Computed values

We ran r2SCAN meta-GGA on a pair made of a tantalum dopant on a hafnium site and a nitrogen dopant on an oxygen site in monoclinic hafnium oxide (on the O site with 3 Hf neighbours at a mean 2.08 Å, net spin 1 μB at charge +3 and 0 μB at charge +2, in a metastable form at charge +3) (remark: one charge is never the lowest (negative U); the pair isn't bound at some charges; the host also self-traps holes; such energies were too low in their lab check) and found that its vertical photoionization energy (hole release from charge +3) is 1.82 eV.

When a pair made of a phosphorus dopant on a silicon site and a carbon antisite on the silicon site in 4H-silicon carbide (P6_3mc, no. 186) (on the quasi-cubic site of Si and the quasi-cubic site of Si, net spin 0 μB at charge +1 and 1 μB at charge 0) is calculated with HISS (remark: one charge is never the lowest (negative U); such values missed their lab check), the vertical photoionization energy (electron release from charge 0) is 1.80 eV and the vertical emission energy if radiative (hole capture at charge 0) is 1.89 eV.

When a pair made of interstitial hydrogen and a magnesium dopant on a hafnium site in ordered Hf0.5Zr0.5O2 (Pc, no. 7) (net spin 1 μB at charge -2 and 0 μB at charge -3) is calculated with DD-r²SCAN (remark: one charge is never the lowest (negative U); a lower electronic state was found; the pair isn't bound at some charges; such values missed their lab check), the vertical photoionization energy (electron release from charge -3) is 5.09 eV.

When a cadmium dopant on a zirconium site in monoclinic zirconia (P2_1/c, no. 14) (net spin 2 μB at charge +2 and 1 μB at charge +1) is calculated with r2SCAN meta-GGA (remark: the same atoms are lower as another defect; one charge would lose its carrier to a band; depends on the cell's size; the host also self-traps holes; such energies were too low in their lab check), the vertical photoionization energy (hole release from charge +2) is 0.18 eV.

When a vanadium dopant on a titanium site in anatase titanium dioxide (net spin 1 μB at charge +2 and 0 μB at charge +1) is calculated with DD-r²SCAN (remark: the same atoms are lower as another defect; the host also self-traps holes; such values missed their lab check), the vertical photoionization energy (hole release from charge +2) is 2.34 eV.

We ran HSE06 hybrid DFT on a pair made of interstitial hydrogen and a gallium vacancy in β-gallium oxide (on the Ga site with 4 O neighbours at a mean 1.84 Å, net spin 2 μB at charge +2 and 1 μB at charge +1) (remark: the same atoms are lower as another defect; the host also self-traps holes; such energies were too low in their lab check) and found that its vertical photoionization energy (hole release from charge +2) is 3.71 eV.

We ran DD-r²SCAN on C on Al's site in wurtzite AlN (P63mc) (net spin 0 μB at charge +1 and 1 μB at charge 0) (remark: such values missed their lab check) and found that its vertical photoionization energy (electron release from charge 0) is 3.81 eV and its vertical emission energy if radiative (hole capture at charge 0) is 2.84 eV.

When Ti on Si's site next to interstitial H in beta-Si3N4 (P63/m) (net spin 1 μB at charge -2 and 0 μB at charge -3, in a metastable form at charge -2) is calculated with DD-r²SCAN (remark: a lower electronic state was found; the pair isn't bound at some charges; such values missed their lab check), the vertical photoionization energy (electron release from charge -3) is 2.33 eV and the vertical emission energy if radiative (hole capture at charge -3) is 4.62 eV.